First-principles data

- ordered AgIn₀.₅Ga₀.₅Te₂ in I4̄, tetragonal: WC shear modulus (VRH average) 15.11 GPa, VRH Young's modulus 40.98 GPa, isotropic Poisson ratio (VRH) 0.356, polycrystalline longitudinal elastic wave velocity v_l 3.393 km s⁻¹, polycrystalline shear wave velocity 1.603 km s⁻¹, elastic-constant Debye temperature T_D 168.9 K
- CdI2-type MgI₂, neutral Mg-on-I antisite defect, 27 atoms per supercell: r²SCANh (remark: doubtful) total magnetic moment per cell 1 Bohr magnetons